Computed values

According to PBE+D3(BJ), AlVAs2I2 [Cm, No. 8] has a net spin moment of 0.15 μB/atom.
At the PBE level, the barium calcium chromium oxide BaCaCr2O6 [P4/mmm, No. 123] ((001) plane strained biaxially by -1%) (remark: not the ground state; doubtful) shows a net spin moment of 0.40 μB/atom.
According to PW91, intermetallic IrCo [R-3m, No. 166] ((0001) plane strained biaxially by -0.75%) (remark: not the ground state) has a net spin moment of 0.73 μB/atom.
According to r2SCAN, the titanium tantalum oxide TiTaO4 [P-4m2, No. 115] (under an applied pressure of 4 GPa) has a net spin moment of 0.16 μB/atom.
At the PBE level, the iron cobalt nickel boride FeCoNi2B2 [Fmm2, No. 42] (uniaxial strain ∥ [010]: +2.4%) shows a net spin moment of 0.51 μB/atom.
At the rev-vdW-DF2 level, isoferroplatinum (Pt3Fe) shows a net spin moment of 1.07 μB/atom. When Pt3Fe (disordered fcc, Fm-3m) is measured, the saturation moment per atom is 1 μB (disordered by cold working, low temperature).
According to PBEsol, MnBi (manganese bismuth) [P6_3/mmc, No. 194] (under an applied pressure of 6 GPa) has a net spin moment of 1.58 μB/atom. Measurements on MnBi (P63/mmc) at ambient pressure find a saturation moment per atom of 1.98 μB (0 K).
According to WC, FeCo4Ni3 [P-4m2] has a net spin moment of 1.38 μB/atom.
According to PBE+U, MgFeBO4 [Pnma, No. 62] has a net spin moment of 0.00 μB/atom.
At the WC level, intermetallic CoAg2Cu [P-6m2, No. 187] ((0001) plane strained biaxially by +1%) shows a net spin moment of 0.45 μB/atom.
According to rSCAN, intermetallic CoNi2Cu [Cmmm, No. 65] has a net spin moment of 0.74 μB/atom.
At the PBE level, the iron vanadium silicide Fe2VSi2 [Pbcm, No. 57] shows a net spin moment of 0.53 μB/atom.
At the AM05 level, intermetallic VMnZn6 [P4/mmm, No. 123] (remark: doubtful) shows a net spin moment of 0.21 μB/atom.
At the PBEsol level, the hafnium titanium vanadium oxide HfTi2VO8 [Imm2, No. 44] shows a net spin moment of 0.08 μB/atom.
According to r2SCAN, the magnesium lanthanum vanadium oxide MgLa2VO6 [R-3, No. 148] has a net spin moment of 0.10 μB/atom.
According to PBE, intermetallic Zr3CrCo8 [R3m, No. 160] has a net spin moment of 0.74 μB/atom.
According to revPBE, VAlO3 [R-3] has a net spin moment of 0.40 μB/atom.
According to PBE, orthorhombic PVO4 [Cmcm, No. 63] (magnetic ordering: ferromagnetic) has a net spin moment of 0.33 μB/atom.
According to PBE+U, Gd2GeMoO8 [I-4, No. 82] has a net spin moment of 1.17 μB/atom.
At the WC level, CoCu [P3m1] (+1.5% biaxial strain in the (0001) plane, other dimensions held) shows a net spin moment of 0.80 μB/atom.
According to PW91, the iron platinum boride FePtB2 [Amm2, No. 38] has a net spin moment of 0.31 μB/atom.
At the PBE level, intermetallic Fe3CoPt4Mn4 [Pmm2, No. 25] shows a net spin moment of 2.15 μB/atom.
At the rev-vdW-DF2 level, the rhenium silver chloride ReAg2Cl6 [R-3, No. 148] ((0001) plane strained biaxially by -0.8%) shows a net spin moment of 0.33 μB/atom.
According to LDA, V3Mn3Sn2 [Amm2] (+1.6% biaxial strain in the (001) plane, other dimensions held) (remark: doubtful) has a net spin moment of 0.44 μB/atom.
At the WC level, L12 CoNi3 shows a net spin moment of 0.92 μB/atom. When CoNi3 (Fm-3m) is measured, the saturation moment per atom is 0.9 μB (extrapolated to 0 K and infinite field, magnetic induction).
According to PBEsol, Mg4Ir10CoNiB4 [P4/m, No. 83] has a net spin moment of 0.13 μB/atom.
According to PBEsol, the barium hafnium ruthenium oxide Ba2HfRuO6 [P4/mmm, No. 123] (remark: not the ground state) has a net spin moment of 0.14 μB/atom.
According to AM05, intermetallic Co5Cu3 [P-6m2, No. 187] has a net spin moment of 1.02 μB/atom.
According to PBEsol, intermetallic Fe2MnNi [P2/m, No. 10] (remark: doubtful) has a net spin moment of 0.60 μB/atom.
At the PBEsol level, the lanthanum indium iron oxide La2InFeO6 [R-3, No. 148] shows a net spin moment of 0.50 μB/atom.
At the PBE level, the strontium calcium manganese oxide SrCaMn2O6 [P4/mmm, No. 123] (remark: not the ground state) shows a net spin moment of 0.60 μB/atom.
At the PBE level, intermetallic MnFePt6 [P4/mmm, No. 123] (at the lattice parameters of MnFeNi6) shows a net spin moment of 0.92 μB/atom.